rev-vdW-DF2 run on RuO(chd) adsorbed on Ru(10-15) precovered with 11.8 O per nm², 1.35 nm² cell, chd: 1,3-cyclohexadiene (remark: the layer rearranges into a higher form than its reference, and a lower one may exist; an adsorbed state may be short-lived; the search may have missed a lower arrangement of the layer) finished: shortest ruthenium-ruthenium bond from adsorbate to surface = 2.62 angstrom, minimum adsorbate–surface O–Ru distance = 2.00 angstrom, max. Ru-C bond length (adsorbate) = 2.37 angstrom, d_max(C-C) within the adsorbate = 1.54 angstrom, d(Ru–O) in the adsorbate = 2.03 angstrom